With DFT (PBE), we obtain for a neutral Hf antisite on the Zr site (site 2 of 2) in ordered Hf0.25Zr0.75O2 in Amm2 (24-atom cell) a mean outward shift of the defect site's first shell of neighbours of -0.018 Å and a largest shift of a host atom of 0.018 Å. Calculations on a neutral Cu vacancy in AgCuAl in Imm2 (27-atom cell) with DFT (PBEsol) yield a mean outward shift of the defect site's first shell of neighbours of -0.024 Å and a largest shift of a host atom of 0.240 Å. With DFT (PBEsol), we obtain for a neutral Ti antisite on the Ba site in rhombohedral barium titanate (35-atom cell) a mean outward shift of the defect site's first shell of neighbours of -0.039 Å and a largest shift of a host atom of 0.226 Å. Calculations on a neutral Bi antisite on the Ti site (6-fold site) in NaBiTi2O6 (sodium bismuth titanate) in R3 (40-atom cell) with r2SCAN meta-GGA yield a mean outward shift of the defect site's first shell of neighbours of 0.186 Å and a largest shift of a host atom of 0.363 Å. Calculations on the neutral S vacancy (site 2 of 3) in ordered HgS0.6Te0.4 in Cm (30-atom cell) with r2SCAN meta-GGA yield a mean outward shift of the defect site's first shell of neighbours of -0.119 Å and a largest shift of a host atom of 2.308 Å. With PBE+D3(BJ), we obtain for the neutral W vacancy in ordered Mo0.5W0.5S2 in P-6m2 (24-atom cell) a mean outward shift of the defect site's first shell of neighbours of 0.000 Å and a largest shift of a host atom of 0.078 Å. With DFT (PBEsol), we obtain for a neutral Sn vacancy in Sn2CSi5 in Cmm2 (32-atom cell) a mean outward shift of the defect site's first shell of neighbours of -0.260 Å and a largest shift of a host atom of 0.618 Å. With DFT (PBEsol), we obtain for the neutral Mo vacancy in MoSi4C5 in P3m1 (40-atom cell) a mean outward shift of the defect site's first shell of neighbours of 0.129 Å and a largest shift of a host atom of 0.161 Å. Calculations on the neutral Al vacancy (site 2 of 5) in ordered W0.5Mo0.5Al5 in P312 (36-atom cell) with DFT (PBEsol) yield a mean outward shift of the defect site's first shell of neighbours of -0.040 Å and a largest shift of a host atom of 0.135 Å. With DFT (PBEsol), we obtain for a neutral Si vacancy (3-fold site) in Si2CGe in P63mc (32-atom cell) a mean outward shift of the defect site's first shell of neighbours of 0.068 Å and a largest shift of a host atom of 1.912 Å. Calculations on the neutral Zr vacancy (site 2 of 2) in ordered Hf0.25Zr0.5Ti0.25N in Pmm2 (32-atom cell) with r2SCAN meta-GGA yield a mean outward shift of the defect site's first shell of neighbours of 0.031 Å and a largest shift of a host atom of 0.098 Å. With DFT (PBEsol), we obtain for a neutral In vacancy in InGa in Pm-3m (32-atom cell) a mean outward shift of the defect site's first shell of neighbours of -0.610 Å and a largest shift of a host atom of 1.256 Å.